Task: estimate the r2SCAN with semicore states result for an O atom (bonded to 2 In, 1 Ga and 1 Zn at 1.90 to 2.27 Å) (the higher in coupling of 2 such) in InGaZnO4 quenched into the amorphous state at 3 K ps⁻¹ (defect-free quenched configuration #8) (remark: such values missed their lab check; a learned potential made the glass).
Answer: quadrupole coupling C_Q of ¹⁷O -1.43 MHz